DFT results

- dihafnium nitride (Hf2N) [P-3m1]: r²SCAN density 13.25 g/cm³, cohesive energy 7.20 eV/atom, states at Fermi level 0.71 per eV per atom
- CuGdK2Mo2O10 [P-1]: r²SCAN (remark: the magnetic order is undecided) largest atomic moment 6.87 μB, magnetisation 0.00 T, lead of parallel spins over the best other order 0.0 meV per magnetic atom
- BaLu3NO4 [Cmc2_1]: GGA-PBE magnetic moment 0.0 μB/atom
- Co2O4V [I4_1/amd]: r2SCAN+U lead of parallel spins over the best other order -25 meV per magnetic atom
- BaCoO2 [P2_1/c]: r2SCAN+U largest atomic moment 2.39 μB, magnetisation 0.00 T, lead of parallel spins over the best other order -38 meV per magnetic atom
- PaS3Se3U2 [P-62m]: r²SCAN formation energy -1.8 eV/atom
- BaPb2Rh3 [P6/mmm]: r²SCAN volume 22 Å³/atom
- KLuP2S6 [Fdd2]: r²SCAN formation energy -1.1 eV/atom
- In4MgSnZr2 [I4/mmm]: r²SCAN magnetic moment 0.0 μB/atom
- CoLa2MoO6 [P2_1/c]: r2SCAN+U density 6.83 g/cm³, energy above competing phases 8 meV/atom
- Mn2CrVTe4 [C2/c]: r²SCAN formation energy -0.5 eV/atom
- CuNd2Zn [Fm-3m]: r²SCAN volume 24 Å³/atom